First-principles data

formula & symmetry & case & method & remark & result \\
\hline
β-Si3N4 & - & (Ti_{Si} + v_{N}) complex, on the N site with 3 Si neighbours at a mean 1.73 Å, net spin 0 μB at charge +3 and 1 μB at charge +2, in a metastable form at charge +3 & DD-r²SCAN & one charge is never the lowest (negative U) & (3+/2+) charge transition level above the VBM 0.78 eV; (3+/2+) charge transition level below the CBM 6.17 eV \\
hydroxyl-covered wurtzite-type ZnO(0001) bearing 5.6 bridge-bonded OH groups per square nanometer & - & surface Zn atom (bonded to 4 O; 1.3 Å below the adsorbate-free surface's top heavy atom) beside intact adsorbed H2S, coverage 0.92 per nm² & r²SCAN on r²SCAN+rVV10 geometries & the slab has an unscreened polarization field; at best metastable, as a reacted form is lower; a bond of the surface opens & ground-state Bader charge of Zn 1.29 e; final-state Bader charge of Zn, including the core-hole charge 1.85 e \\
orthorhombic ZrPbO3 & - & Y_{Pb} center, on the 4h site with 8 O neighbours at a mean 2.73 Å & HSE06 & the host's gap is unsure; the carriers may be the host's own; this method missed its lab check & (+/−) charge transition level below the CBM 0.33 eV \\
cubic BAs & - & Cl_{i} center, charge +1, no free-carrier scattering, 1e20 defects/cm³, 300 K, relaxation-time approximation & PBEsol (partly with r²SCAN force constants) + T-matrix and Boltzmann transport & the same calculation in r2SCAN missed its lab check on dopants that give free carriers; from a small supercell, whose images affect the defect strongly; rough, as an atom is too loosely held to be harmonic & phonon frequency at 50% cumulative lattice thermal conductivity 3.0 THz; phonon mean-free-path threshold below which 50% of heat conduction occurs 290 nm \\
reaction Rh(acac)(cod)* + O* → Rh(CH3C(O)CHC(CH2)O)(cod)* + OH* on Rh(211) & - & acac: acetylacetonate, cod: 1,5-cyclooctadiene & RPBE//rev-vdW-DF2 & the barrier may be too low, as DFT didn't follow the whole path; the barrier may be far too high, as the path may not begin at the reactant's lowest pose & activation barrier from reactants adsorbed at infinite separation 1.27 eV \\
α-cristobalite SiO2(101) with 4.9 single silanols per nm² & - & C atom (in C4H11HfO2; bonded to 3 H and C; one of 2 alike) of the adsorbed product of the step O-Hf(OEt)3* → O-HfH(OEt)2* + MeCH=O (earlier: Hf(OEt)4 monomer binds at O-H and loses OEt as EtOH), coverage 0.61 per nm² & r²SCAN ΔSCF on r²SCAN+rVV10 geometries & its lab check passed, but had no case like this; the product may have lower forms & EB(C 1s) (adsorbate-free surface E_vac = 0, calibrated to one experimental line) 290.31 eV \\
a-In-Zn-O (cation ratio In:Zn = 1:5) & - & Zn atom (bonded to 5 O; 3.83 Å from the defect) at an O vacancy (charge +2; the missing O was bonded to 4 Zn; nearest metals Zn at 2.1 Å, Zn at 2.4 Å, Zn at 2.5 Å, Zn at 3.1 Å and Zn at 3.2 Å) & LAK on r²SCAN geometries & such values missed their lab check; a learned potential made the glass; includes a lasting rearrangement of the glass & ⁶⁷Zn quadrupolar coupling constant C_Q 16.9 MHz \\
wurtzite GaN & P63mc & (Cd_{Ga} + Ga_{i}) complex, charge +1, spin 1/2, about Cs symmetry, nucleus: N with 4 Ga at 1.94 to 1.97 Å, 2.79 Å from the atom with the most spin & r²SCAN on HSE06 geometries & this charge is never the stable one; in a test radical the isotropic part was over 25% off the all-electron value & isotropic ¹⁴N hfcc 30.5 MHz; nitrogen-14 anisotropic hyperfine parameter (A∥ − a)/2 3.01 MHz \\
InAlP2 in space group P-4m2 doped to 3.4×10²⁰ cm⁻³ with Te on the P sublattice (1.56% of sites) & - & ordered alloy, periodic array of neutral dopants, at the undoped r2SCAN lattice, no spin-orbit coupling & LAK on r²SCAN geometries & the same calculation in HSE06 missed its lab check; the sampled k-points may miss some valleys & Fermi level position with respect to the valence band edge (EF − Ev) 2.466 eV; optical (conductivity) effective mass of electrons 0.458 mₑ; intraband plasma frequency 1.01 eV \\
Ni3Si & Pm-3m & vacancy-mediated scandium diffusion, starting from Sc on Ni's site and a vacancy of Ni, whose lowest pair has Sc moved to Si's site & RPBE on r²SCAN geometries & not checked against measurements; the host rearranges differently round the pair and the lone vacancy & impurity–vacancy binding energy (positive if attractive) 0.49 eV \\
Nb & Im-3m & in tension along [111], other stresses relaxed & RPBE & past the first instability in r2SCAN & true stress at 30% elongation 24.6 GPa; true stress at 32.5% elongation 25.5 GPa; true stress at 35% elongation 26.0 GPa; true stress at 37.5% elongation 25.6 GPa; true stress at 40% elongation 24.3 GPa \\
As2Se3 (amorphous) & - & reaction As-Se + NH3 → As-NH2 + H-Se of one molecule with one As-Se bond, at one 2.46 Å bond picked for a low transition state, with the attacked As bonded to 3 Se, and the leaving Se to 2 As at an angle of 91° to the bond, in the product & r²SCAN+rVV10 & a learned potential made the glass & q_Bader(attacked As) 0.87 e; partial charge (Bader) on the leaving Se -0.14 e; net atomic charge of the molecule's N from Bader analysis -1.30 e; net atomic charge of the transferred H from Bader analysis -0.04 e \\